Al₁₂W [Im3̄, No. 204], Ge atom occupying an Al lattice site (Ge_{Al}), 1 out of 24 by optB86b-vdW -> density of states within about 0.4 eV of the Fermi level 0.309 states/eV per atom
Pd₃NaO₄ [Pm3̄n, No. 223], Cd atom occupying a Na lattice site (Cd_{Na}), 1 out of 4 by RPBE (remark: doubtful) -> density of states within about 0.4 eV of the Fermi level 0.395 states/eV per atom
Nb3Cr3Ga2 [R32] by RPBE (remark: doubtful) -> density of states within about 0.4 eV of the Fermi level 1.041 states/eV per atom
NiCoSi₂ [Pmn2₁, No. 31], Zn atom occupying a Ni lattice site (Zn_{Ni}), 12.5% Zn-doped by DFT-PBEsol -> density of states within about 0.4 eV of the Fermi level 0.319 states/eV per atom
Pd₆GeSi₂ [P3, No. 143], neutral Si monovacancy (V_{Si}) (site 2 of 2), calculated in a cell of 27 atoms by DFT-PBE -> density of states within about 0.4 eV of the Fermi level 0.356 states/eV per atom
TaWS₂Se₂ [P3m1, No. 156], As atom occupying a Se lattice site (As_{Se}) (next to 3 Ta), 1 out of 8 by WC -> density of states within about 0.4 eV of the Fermi level 0.388 states/eV per atom
Sn₇La₃ [Cmmm, No. 65], In atom occupying a Sn lattice site (In_{Sn}) (site 2 of 4), 14.3% In-doped by DFT (LDA) -> density of states within about 0.4 eV of the Fermi level 0.570 states/eV per atom
Si₂GeC [P4̄m2, No. 115] by DFT-r2SCAN -> density of states within about 0.4 eV of the Fermi level 0.147 states/eV per atom
SnCd₂Se₃ [P3̄m1, No. 164], neutral interstitial Sn (Snᵢ), calculated in a cell of 24 atoms by DFT (LDA) -> density of states within about 0.4 eV of the Fermi level 0.242 states/eV per atom
CoFeYB₂ [I4̄m2, No. 119] by DFT-PBEsol -> density of states within about 0.4 eV of the Fermi level 0.510 states/eV per atom, energy of mixing from YCo2B2 and YFe2B2 in the I4/mmm structure -14.08 meV/atom
GaIn₃N₃As [Pm, No. 6], Cd atom occupying an In lattice site (Cd_{In}) (next to 3 N), 8.33% Cd-doped by DFT (LDA) (remark: doubtful: the cells may differ in a second way, such as a distortion that only some of them made, so their differences needn't come from the stated change) -> density of states within about 0.4 eV of the Fermi level 0.099 states/eV per atom
TiZrHfSe₆ [P3m1, No. 156], Nb atom occupying a Zr lattice site (Nb_{Zr}), 1 out of 4 by PBE+D3(BJ) -> density of states within about 0.4 eV of the Fermi level 0.267 states/eV per atom
ordered Ta₀.₂Nb₀.₈N [Amm2, No. 38] by DFT (LDA) -> density of states within about 0.4 eV of the Fermi level 0.150 states/eV per atom
Al₅GaN₃As₃ [P3m1, No. 156] by DFT-r2SCAN -> density of states within about 0.4 eV of the Fermi level 0.061 states/eV per atom
Ni2TlS2 [I4/mmm] by DFT-PBEsol -> density of states within about 0.4 eV of the Fermi level 0.918 states/eV per atom
HfTiSi4 [P-1], Nb substituting for Hf, 1 in 6 by DFT (LDA) -> density of states within about 0.4 eV of the Fermi level 0.308 states/eV per atom
CrTaO4 [Cmmm], neutral O vacancy (next to 2 Cr and 1 Ta), 24-atom cell by DFT-PBEsol -> density of states within about 0.4 eV of the Fermi level 0.162 states/eV per atom, spin polarisation near the Fermi level 49.26 %, net spin moment of the cell 13.68 μB, largest spin moment on one atom 3.037 μB
TaHfC₂ [R3̄m, No. 166] by optB88-vdW -> density of states within about 0.4 eV of the Fermi level 0.267 states/eV per atom
TiWO₄ [P2₁/c, No. 14] by DFT-PBE -> density of states within about 0.4 eV of the Fermi level 0.531 states/eV per atom
rock-salt niobium carbide, Cl atom occupying a C lattice site (Cl_{C}), 12.5% Cl-doped by DFT-r2SCAN -> density of states within about 0.4 eV of the Fermi level 0.439 states/eV per atom
Na2Zn2AsSb [P4mm], neutral Zn-on-Na antisite (9-fold site), 24-atom cell by DFT-PBE -> density of states within about 0.4 eV of the Fermi level 0.167 states/eV per atom
Al₆Cu₅Ir [Pmmm, No. 47] by DFT-PBE -> density of states within about 0.4 eV of the Fermi level 0.234 states/eV per atom
LiMgPtSn [F-43m], Zn substituting for Mg, 1 in 8 by TPSS -> density of states within about 0.4 eV of the Fermi level 0.253 states/eV per atom
nickel oxide [Fm3̄m, No. 225], Al atom occupying a Ni lattice site (Al_{Ni}), 25% Al-doped by DFT (LDA) (remark: not the ground state) -> density of states within about 0.4 eV of the Fermi level 0.658 states/eV per atom
rubidium [Im3̄m, No. 229], Cs substitutional (Cs_{Rb}), 1 out of 32 by DFT-r2SCAN -> density of states within about 0.4 eV of the Fermi level 0.855 states/eV per atom
NiCo₂Si₆ [P3̄m1, No. 164], Ga atom occupying a Si lattice site (Ga_{Si}) (next to 4 Co), 1 out of 24 by DFT-PBEsol -> density of states within about 0.4 eV of the Fermi level 0.291 states/eV per atom
delta-tungsten mononitride [P6̄m2, No. 187], Mo atom occupying a W lattice site (Mo_{W}), 1 out of 18 by DFT-PBE -> density of states within about 0.4 eV of the Fermi level 0.505 states/eV per atom
C16 NiZr₂ [I4/mcm, No. 140], Pt atom occupying a Ni lattice site (Pt_{Ni}), 25% Pt-doped by r2SCAN+rVV10 -> density of states within about 0.4 eV of the Fermi level 1.052 states/eV per atom
NaScHgCd [P4mm] by DFT-PBEsol -> density of states within about 0.4 eV of the Fermi level 0.708 states/eV per atom
Re₃NbS₄Te₄ [R3m, No. 160], neutral Te monovacancy (V_{Te}) (next to 3 Re), calculated in a cell of 24 atoms by DFT-PBE -> density of states within about 0.4 eV of the Fermi level 0.477 states/eV per atom
NbTiB₂ [Amm2, No. 38], neutral B monovacancy (V_{B}) (site 2 of 2), calculated in a cell of 28 atoms by DFT-PBEsol (remark: doubtful: the average over energy may be far from the value at the Fermi level itself, and can even change the other way) -> density of states within about 0.4 eV of the Fermi level 0.470 states/eV per atom
ordered Hf₀.₅Zr₀.₅NbN₂ [Pmm2, No. 25] by DFT-r2SCAN -> density of states within about 0.4 eV of the Fermi level 0.362 states/eV per atom, energy of mixing from HfNbN2 and ZrNbN2 in the P-6m2 structure 0.241 meV/atom